Mg₂AsN₃ (#36), start: r²SCAN
functional: GW (G0W0 from r2SCAN)
calculated band gap: 4.73 eV

ZnSnF₆ (#148)
functional: DD-RSH-CAM with spin-orbit coupling
calculated band gap: 10.72 eV